First-principles data

NaSr3SiS3 in Pban, gap: HSE06, wavelength: 589, thickness: 500 by r2SCAN with independent particles and HSE06's gap -> spread of the onset of absorption between polarisations 0.47 eV, absorption coefficient at 589 nm 1.38 per μm, limiting solar efficiency of a film 500 nm thick 20.3 %, electronic permittivity by independent particles 5.41
Ga8Ti8O27S in P1, gap: HSE06, wavelength: 589, thickness: 500 by r2SCAN with independent particles and HSE06's gap -> spread of the onset of absorption between polarisations 0.68 eV, absorption coefficient at 589 nm 0.00 per μm, limiting solar efficiency of a film 500 nm thick 0.0 %, electronic permittivity by independent particles 3.93, Abbe number 26.6
KNbO2 in P63/mmc, hexagonal, gap: HSE06, wavelength: 589, thickness: 500 by r2SCAN with independent particles and HSE06's gap -> spread of the onset of absorption between polarisations 0.31 eV, absorption coefficient at 589 nm 0.00 per μm, limiting solar efficiency of a film 500 nm thick 13.1 %, electronic permittivity by independent particles 7.35
Ni19FeO20 in C2/c, monoclinic, gap: HSE06, wavelength: 589, thickness: 500 by r2SCAN+U with independent particles and HSE06's gap -> spread of the onset of absorption between polarisations 0.04 eV, absorption coefficient at 589 nm 0.00 per μm, limiting solar efficiency of a film 500 nm thick 1.5 %, electronic permittivity by independent particles 5.02, Abbe number 18.7
Au2SiS3 in P-1, triclinic, gap: HSE06, wavelength: 589, thickness: 500 by r2SCAN+rVV10 with independent particles and HSE06's gap -> spread of the onset of absorption between polarisations 0.25 eV, absorption coefficient at 589 nm 0.00 per μm, limiting solar efficiency of a film 500 nm thick 1.6 %, electronic permittivity by independent particles 5.52, Abbe number 14.6
Cd2Al2O5 in Cc, monoclinic, gap: HSE06, wavelength: 589, thickness: 500 by r2SCAN with independent particles and HSE06's gap -> spread of the onset of absorption between polarisations 0.87 eV, absorption coefficient at 589 nm 0.00 per μm, limiting solar efficiency of a film 500 nm thick 1.5 %, electronic permittivity by independent particles 3.59, Abbe number 30.3
Mg2SeS in Pnma, orthorhombic, gap: HSE06, wavelength: 589, thickness: 500 by r2SCAN with independent particles and HSE06's gap -> spread of the onset of absorption between polarisations 0.60 eV, absorption coefficient at 589 nm 0.00 per μm, limiting solar efficiency of a film 500 nm thick 0.4 %, electronic permittivity by independent particles 4.14, Abbe number 20.5
CsKIn2F6 in Pc, monoclinic, gap: HSE06, wavelength: 589, thickness: 500 by r2SCAN+rVV10 with independent particles and HSE06's gap -> spread of the onset of absorption between polarisations 0.05 eV, absorption coefficient at 589 nm 0.00 per μm, limiting solar efficiency of a film 500 nm thick 0.0 %, electronic permittivity by independent particles 2.63, Abbe number 25.8